Simulation summary

Cu2CdPbSe2Te2 (Fmm2) (under 2 GPa) was studied in HSE, where its calculated E_g equals 0.0 eV.

Ti5Ge (Cmmm) (in the Ti5Sn lattice) was studied in GAM, where its calculated E_g equals 0.0 eV.

Within AM05, Mo2Co3Ag (P-6m2) is found to have a calculated E_g of 0.0 eV.

Within r²SCAN, ordered Hg0.5Zn0.5SnAs2 (I-4) (in the HgZnSn2Sb4 lattice) is found to have a calculated E_g of 0.0 eV.